{"formula": "MnO₄W", "sg": "Cmcm, #63", "case": "ion: H, by: interstitial, directions: 1", "xc": "a learned potential (on structures that it relaxed and DFT didn't)", "MLIP migration barrier of interstitial H along the lowest-energy path [eV]": 0.07}
{"formula": "zircon-type AsLuO₄", "case": "ion: H, by: interstitial, directions: 1", "xc": "a learned potential (on structures that it relaxed and DFT didn't)", "MLIP migration barrier of interstitial H along the lowest-energy path [eV]": 0.36}